crystal & space group & functional & plasma frequency [eV] & Fermi velocity v$_F$ (rms) [×10⁵ m/s] & λ × ρ$_0$ [×10⁻¹⁶ Ω m²] & minimum unscreened plasma frequency [eV] & largest principal plasma frequency [eV] & ρλ along the most favorable axis [×10⁻¹⁶ Ω m²] \\
\hline
Au$_4$Zn$_3$ & #166 & r2SCAN meta-GGA & 8.17 & 12.5 & 9.49 & 7.50 & 8.48 & 8.95 \\
Pd$_3$Bi$_2$Te$_2$ & #12 & r2SCAN meta-GGA & 3.29 & 6.08 & 28.6 & 3.17 & 3.44 & 26.6 \\